r2SCAN+rVV10 gives a (210)-oriented surface of LaRu₃C (space group Pm3̄m, no. 221) a work function of 3.7 eV.
DFT-r2SCAN gives TiRu3O8 (space group Immm) a density of 6.28 g/cm³, an energy above competing phases of 43 meV/atom, a cohesive energy of 5.54 eV/atom and a states at Fermi level of 0.21 per eV per atom.
DFT-r2SCAN predicts that AlSn₆O₈ (space group F4̄3m, no. 216) (remark: the magnetic order is undecided) has a largest atomic moment of 0.05 μB, a magnetisation of 0.04 T, a size of the spin polarisation at Fermi level of 59 % and a lead of parallel spins over the best other order of 1 meV per magnetic atom.
DFT-r2SCAN predicts that BaNdNbVO₆ (space group P4̄2₁m, no. 113) has a width of the hyperbolic range of photon energy of 0.38 eV, a chroma C* of 2, a lightness L* of 41, a redness a* of 2, a yellowness b* of -1 and a least plasma energy over polarisations of 0.12 eV.
r2SCAN+U predicts that Nd₇Mn₉O₂₈ (space group Pm, no. 6) has a bulk modulus of 187 GPa.
r2SCAN+rVV10 predicts that K₅Se₃ (space group I4/m, no. 87) has an energy of formation of -1.3 eV/atom.
DFT-r2SCAN predicts that YBi₃Ge₃Se₉S₃ (space group R3c, no. 161) has a volume of 25 Å³/atom.
DFT-r2SCAN gives KBaYMoO₆ (space group F4̄3m, no. 216) (temperature: 300) a lattice thermal conductivity in its best direction at 300 K by the Boltzmann equation in r2SCAN of 3.06 W/(m K), a mean lattice thermal conductivity with one isotope of each element at 300 K by the Boltzmann equation in r2SCAN of 3.08 W/(m K), a share of the heat-carrying phonons' scattering that is by four-phonon collisions at 300 K by the Boltzmann equation in r2SCAN of 20.1 %, a free path beyond which half of the heat is carried at 300 K by the Boltzmann equation in r2SCAN of 4.8 nm, a lattice thermal conductivity along a at 300 K by the Boltzmann equation in r2SCAN of 3.06 W/(m K) and a lattice thermal conductivity along b at 300 K by the Boltzmann equation in r2SCAN of 3.06 W/(m K).